zinc-blende ZnSe [F-43m], chlorine interstitial (Cl_{i})
functional: HSE06
d_min(Cl–Zn), q = +1: 2.30 angstrom
d_min(Cl–Zn), q = -1: 2.41 angstrom

Al8Mo3 [C2/m], off-center Cl on Mo's site, the 2a Mo site, cell with β = 101°
functional: RPBE
remark: not checked against measurements
defect formation energy relative to the lowest-energy Cl site at the Al-rich limit where a native defect becomes spontaneous: 0.27 eV
defect formation energy relative to the lowest-energy Cl site at the Mo-rich limit where a native defect becomes spontaneous: 1.17 eV
formation energy above that of the most favorable Cl site, for chemical potentials at the middle of their allowed range: 0.27 eV